Calculated properties

crystal  symmetry  case  functional  remark  result
trigonal CaMg2P2O8(10-11)  P-3  3.8 Å slab  PBEsol  -  ionization energy 7.19 eV
trigonal RbLiSnBr6  P312  -  WC  doubtful: it includes the strain energy of another functional's geometry  formation energy -1.25 eV/atom
monoclinic Ba2HfZrSn4O14  C2  -  r2SCAN  -  formation energy -2.51 eV/atom
monoclinic ScAg3As2O8  C2/m  -  HSE06  -  unit-cell parameter a 9.085 Å; lattice parameter b 5.770 Å; lattice constant c 7.262 Å
Mg2Ir3Zn6  C2/m  -  r2SCAN+SOC  -  electronic DOS in a window of about ±0.4 eV centered on the Fermi energy 0.385 states/eV per atom
tetragonal Fe2Al(100)  I4/mmm  5.7 Å slab  HSE06  -  calculated band gap 0.00 eV
MgLi2SiSe4  I-42m  -  HSE06  -  atomic volume 23.4 A^3/atom
Co2AuS4  I41/amd  -  r2SCAN+rVV10  -  electronic DOS in a window of about ±0.4 eV centered on the Fermi energy 0.414 states/eV per atom
LaPt2Ni3  P6/mmm  -  PBEsol  -  electronic DOS in a window of about ±0.4 eV centered on the Fermi energy 1.038 states/eV per atom; DOS spin polarization near E_F -15.18 %; Voigt–Reuss–Hill shear modulus 70.23 GPa; Hill-averaged Young's modulus 185.3 GPa; maximum site-projected spin moment 0.259 μB; ν_H 0.319
tetragonal Ga4GeSb2Te(100)  I-42m  12.1 Å slab  HSE06  -  ionization energy 4.55 eV
trigonal Ba2NiF6  P-3m1  -  HSE06  -  unit-cell parameter a 5.777 Å; lattice constant c 4.521 Å; density ρ 5.684 g cm⁻³; mean nearest-neighbor separation 2.180 Å; average nearest-neighbor distance around Ba (CN = 12) 2.837 Å
tetragonal MgBeSi2As4  I-4  neutral Si vacancy defect (site 2 of 2), 64 atoms per supercell, pure elements as reference  r2SCAN  -  formation enthalpy 3.99 eV
tetragonal Ca2PdAu  P4/mmm  Cd replacing Ca, substitution level 1/16  r2SCAN  -  unit-cell parameter a 3.557 Å; lattice constant c 7.019 Å; average nearest-neighbor distance at the 14-coordinate dopant site 3.205 Å; per-atom volume change ΔV/V_0 -1.267 %
NaH2S2O4  C2  As substituting for S (2-fold site), 1 in 8  HSE06  -  ΔE_sub 0.98 eV
tetragonal SrIrSi  P4/nmm  -  r2SCAN  -  electronic DOS in a window of about ±0.2 eV centered on the Fermi energy 0.463 states/eV per atom
monoclinic LaScGeO5  C2/c  Ba replacing La, substitution level 1/4  r2SCAN+D3(BJ)  -  total magnetic moment per cell 1 μB; maximum site-projected spin moment 0.748 μB
monoclinic Ca2La3Ir2(110)  C2/m  7.5 Å slab  vdW-DF2  -  work function φ 2.26 eV
tetragonal LaRu2GeP  I4mm  neutral Ge antisite on the Ru site, 25 atoms/cell  r2SCAN  -  electronic DOS in a window of about ±0.4 eV centered on the Fermi energy 0.482 states/eV per atom
tetragonal LaCuAlSi2(100)  I-4m2  4.1 Å slab  r2SCAN+SOC  -  work function φ 3.85 eV
rhombohedral MgAgCl3  R-3  -  PBEsol  -  atomic volume 21.6 A^3/atom
trigonal Pd2NiSb6(11-20)  P-31m  13.2 Å slab  r2SCAN  -  surface energy 0.69 J/m2
orthorhombic Sr2CuO3  Immm  Bi replacing Sr, substitution level 1/10  HSE06  doubtful: it includes the strain energy of another functional's geometry  ΔE_sub 4.21 eV
rhombohedral MgSnF6(11-20)  R-3  13.3 Å slab  HSE06  -  surface energy 0.73 J/m2
monoclinic Hf2CoNiGe4  Pm  -  r2SCAN  -  atomic volume 15.4 A^3/atom